{"compound": "AgCoF4", "space_group": "Cmmm", "method": "r2SCAN+U", "formation energy per atom [eV per atom]": -1.8}
{"compound": "BaS3Sr2", "space_group": "P63/mmc", "method": "r2SCAN+rVV10", "formation energy per atom [eV per atom]": -2.5}